At the PBEsol level, monoclinic TiSn2Pb3O9 [Pm] ((001) biaxial strain, ε = +0.8%) shows a volume of 13 Å^3/atom. According to GFN1-xTB (tight binding), WMo3S8 [Pmm2] (-3% biaxial strain in the (010) plane) (remark: doubtful: it relaxed to a cell whose proportions differ from the given one's by over 8%) has a volume of 17 Å^3/atom.